Simulation summary

We ran MACE-MPA-0 (machine-learned potential) on monoclinic Bi2SnAs [C2/m] (remark: doubtful: it relaxed to a cell whose proportions differ from the given one's by over 8%) and found that its mean atomic volume is 29.5 Å³ per atom.